* AgCuIn2Se3S (space group P1): rev-vdW-DF2 (remark: doubtful: it includes the strain energy of another functional's geometry) enthalpy of mixing ΔH_mix from the I-4 end members AgCuIn2Se4 and AgCuIn2S4 1.299 meV per atom